Compound & System & Functional & Remark & Initial-state In 1s core-level shift (CLS) from the mean In binding energy in the defect-free film [eV] & ΔE$_{B}$(In 1s, initial state) with respect to the same site in the defect-free cell [eV] \\
\hline
InGaZnO$_{4}$ (amorphous) & In atom (bonded to 5 O; 3.88 Å from the defect) at an O vacancy (charge +2; the missing O was bonded to 1 Ga and 3 Zn; nearest metals Zn at 2.1 Å, Zn at 2.6 Å, Zn at 2.7 Å, Ga at 2.9 Å and In at 3.5 Å) & DFT (r2SCAN) & not checked against measurements; a learned potential made the glass; without the cell's charged background, about 0.2 eV higher per unit of positive charge; with the core hole its sign may differ & 0.37 & 0.06 \\
amorphous ternary oxide containing indium and zinc in a mole ratio of 5 to 1 & In atom (bonded to 5 O; 3.72 Å from the defect) at an O vacancy (charge 0; the missing O was bonded to 1 In and 2 Zn; nearest metals In at 1.7 Å, Zn at 1.7 Å, Zn at 2.6 Å, In at 3.5 Å and In at 3.6 Å) & DFT (r2SCAN) & not checked against measurements; a learned potential made the glass; with the core hole its sign may differ & 0.36 & -0.01 \\
amorphous indium gallium zinc oxide with an atomic ratio of In:Ga:Zn = 2:1:1 & In atom (bonded to 5 O; 3.68 Å from the defect) at an O vacancy holding one H (charge -1; as H on metal; the missing O was bonded to 3 In and 1 Ga; nearest metals In at 1.8 Å, In at 2.4 Å, Ga at 2.6 Å, In at 3.5 Å and In at 3.6 Å) & DFT (r2SCAN) & not checked against measurements; a learned potential made the glass; it may ionize in a larger cell; metals trap two of the electrons, and in HSE06 such forms are almost never as stable as charge +1; includes a lasting rearrangement of the glass; without the cell's charged background, about 0.2 eV higher per unit of positive charge; with the core hole its sign may differ & -0.58 & 0.07 \\
amorphous indium gallium zinc oxide with an atomic ratio of In:Ga:Zn = 5:1:6 & In atom (bonded to 5 O; 3.95 Å from the defect) at interstitial H (charge +1; as a hydroxyl; nearest metals Zn at 2.4 Å, Zn at 2.4 Å, In at 2.5 Å, Zn at 2.8 Å and In at 2.9 Å) & DFT (r2SCAN) & not checked against measurements; a learned potential made the glass; without the cell's charged background, about 0.2 eV higher per unit of positive charge; with the core hole its sign may differ & 0.02 & 0.07 \\
In$_{2}$O$_{3}$ (amorphous) & In atom (with a share of the trapped electrons; neighbours O at 2.07, 2.12, 2.20, 2.39 and 2.51 Å; nearest metal In at 2.87 Å; 1.84 Å from the defect) at an O vacancy (charge 0; the missing O was bonded to 4 In; nearest metals In at 1.6 Å, In at 1.8 Å, In at 2.2 Å, In at 2.5 Å and In at 3.6 Å) & DFT (r2SCAN) & not checked against measurements; a learned potential made the glass; with the core hole its sign may differ & 0.25 & 0.20 \\
amorphous indium gallium zinc oxide with an atomic ratio of In:Ga:Zn = 1:1:2 & In atom (bonded to 5 O and 1 H; to 5 O without the defect; 2.22 Å from the defect) at an O vacancy holding one H (charge +1; as H on metal; the missing O was bonded to 1 In, 1 Ga and 2 Zn; nearest metals Zn at 1.9 Å, Ga at 1.9 Å, In at 2.2 Å, Zn at 2.4 Å and In at 3.4 Å) & DFT (r2SCAN) & not checked against measurements; a learned potential made the glass; without the cell's charged background, about 0.2 eV higher per unit of positive charge; with the core hole its sign may differ & 0.15 & 0.08 \\
amorphous ternary oxide containing indium and gallium in a mole ratio of 2 to 1 & In atom (bonded to 6 O; 3.93 Å from the defect) at an O vacancy (charge +2; the missing O was bonded to 2 In and 2 Ga; nearest metals Ga at 2.2 Å, In at 2.6 Å, In at 2.7 Å, Ga at 2.7 Å and Ga at 3.4 Å) & DFT (r2SCAN) & not checked against measurements; a learned potential made the glass; without the cell's charged background, about 0.2 eV higher per unit of positive charge; with the core hole its sign may differ & 0.08 & 0.06 \\
amorphous In-Ga-Zn oxide (In:Ga:Zn = 10:1:1) & In atom (bonded to 6 O; 2.80 Å from the defect) at an O vacancy holding one H (charge -1; as H on metal; the missing O was bonded to 4 In; nearest metals In at 1.7 Å, In at 1.9 Å, In at 2.2 Å, In at 3.1 Å and In at 3.7 Å) & DFT (r2SCAN) & not checked against measurements; a learned potential made the glass; it may ionize in a larger cell; metals trap two of the electrons, and in HSE06 such forms are almost never as stable as charge +1; without the cell's charged background, about 0.2 eV higher per unit of positive charge; with the core hole its sign may differ & -0.14 & 0.23 \\